DFT results

DFT (PBEsol) predicts that the Sn_In defect in cubic InAs (F-43m, #216) (defect charge of +1) has a d_Sn–As (4 nearest As) of 2.64 angstrom.